First-principles data

We ran PBE0@PBE on a neutral missing S atom (VS) (next to 3 Hg and 1 Zn) in monoclinic HgZnS<sub>2</sub> (Cm) (under +0.5% of biaxial strain in the (10-10) plane (on the ordered crystal's own axes), 32-atom cell) and found that its calculated largest energy gap near the Fermi level is 3.041 eV and its calculated E<sub>gap</sub> (HOMO-LUMO) is 3.041 eV.